First-principles data

1. Ge38Se34S28 glass: r2SCAN+rVV10 (remark: a learned potential made the glass; this method failed its lab check; its conductivities tend to be low) Allen-Feldman thermal conductivity at 100 K 0.155 W/mK, Allen-Feldman thermal conductivity at 150 K 0.169 W/mK, Allen-Feldman thermal conductivity at 200 K 0.176 W/mK, Allen-Feldman thermal conductivity at 250 K 0.180 W/mK, Allen-Feldman thermal conductivity at 400 K 0.184 W/mK, Allen-Feldman thermal conductivity at 500 K 0.185 W/mK
2. (Bi2O3)0.404(Ga2O3)0.351(TeO2)0.246 glass: r2SCAN+rVV10 (remark: a learned potential made the glass; this method failed its lab check; its conductivities tend to be low) Allen-Feldman thermal conductivity at 100 K 0.274 W/mK, Allen-Feldman thermal conductivity at 150 K 0.354 W/mK, Allen-Feldman thermal conductivity at 200 K 0.411 W/mK, Allen-Feldman thermal conductivity at 250 K 0.450 W/mK, Allen-Feldman thermal conductivity at 400 K 0.513 W/mK, Allen-Feldman thermal conductivity at 500 K 0.533 W/mK